Simulation summary

Q: What does LDA give for GaAl2As2Sb (I-4m2)?
A: The average volume per atom is 24.3 Å³ per atom.

Task: estimate the r2SCAN result for tetragonal VTiSi₂ (P4/mmm).
Answer: N(E) within ~0.2 eV of E_F 0.731 states/eV per atom and mean carrier speed at the Fermi energy 3.046 10⁵ m/s